First-principles data

Q: What does DFT-r2SCAN give for CsB2C12 (P6/m, no. 175)?
A: The calculated density is 2.07 g/cm³, the energy relative to competing phases is 70 meV atom⁻¹, the E_coh per atom is 6.99 eV/atom and the density of states at the Fermi level is 0.17 per eV per atom.

Task: estimate the DFT-HSE06 result for Sr4La4Al6HfWO24 (C2/m, no. 12) (remark: with a line 91% as strong at 824 cm⁻¹).
Answer: frequency of the highest-intensity Raman-active mode at the HSE06 level 935 cm^-1

Task: estimate the DFT-r2SCAN result for the (10-10) surface plane of BiIn2GaO5 (P-6m2, no. 187).
Answer: E_surf 0.96 J/m2

Task: estimate the DFT-HSE06 result for BeHfN2 (P3m1, no. 156).
Answer: calculated band gap 3.10 eV

Q: What does r2SCAN+U give for Ni4TaNb3Sb4O24 (P2, no. 3)?
A: The bulk modulus K is 195 GPa.

Q: What does DFT-r2SCAN give for LiAgB2S4 (I-4)?
A: The calculated density is 3.54 g/cm³, the energy relative to competing phases is 32 meV atom⁻¹ and the E_coh per atom is 4.20 eV/atom.

Q: What does DFT-r2SCAN give for TiTa13C7 (P3, no. 143)?
A: The net magnetic moment μ is 0.00 μ_B/atom.

Task: estimate the DFT-r2SCAN result for the (11-20) surface plane of InAlO3 (R3c, no. 161).
Answer: IP 6.83 eV

Q: What does DFT-r2SCAN give for SnGe3Te4 (R3m, no. 160)?
A: The electron-phonon coupling strength calculated with r2SCAN at a hole concentration of 0.1 per atom is 0.46, the Allen–Dynes log-average phonon frequency (0.1 holes/atom, r2SCAN) is 8.1 meV, the superconducting critical temperature T_c at a hole doping of 0.1 per atom (anisotropic theory, r2SCAN) is 0.9 K and the SC transition temperature (r2SCAN, hole-doped, 0.1 h⁺/atom) is 0.7 K.

Task: estimate the DFT-r2SCAN result for RuIrBe2GaGe (P4mm, no. 99).
Answer: elastic shear modulus 126 GPa and modulus of elasticity in tension 313 GPa

Q: What does DFT-HSE06 give for Ti4Ge3SiO16 (P-42m)?
A: The average volume per atom is 10.7 Å³/atom.

Q: What does DFT-PBEsol give for Pd6SiSe2 (P-62m)?
A: The elastic shear modulus is 24 GPa and the modulus of elasticity in tension is 67 GPa.

Q: What does a thermal average over PBEsol's bands (fitted to HSE06's, with spin-orbit coupling) give for AlTe (aluminium monotelluride) (R3m, no. 160) (carriers: electrons)?
A: The conduction-band conductivity mass m*_σ based on HSE06 band energies is 0.387 mₑ.

Q: What does DFT-r2SCAN give for Na4Fe3NiAs4 (P-42m, no. 111)?
A: The elastic shear modulus is 30 GPa and the modulus of elasticity in tension is 74 GPa.

Q: What does DFT-r2SCAN give for monazite-type anhydrous calcium sulfate?
A: The elastic shear modulus is 28 GPa and the modulus of elasticity in tension is 73 GPa.
In the lab, CaSO4 (anhydrite, Cmcm) shows a shear modulus of 34 GPa and a Young's modulus of 87 GPa.

Q: What does DFT-r2SCAN give for the (010) surface of AlP (Iba2)?
A: The E_surf is 0.80 J/m2.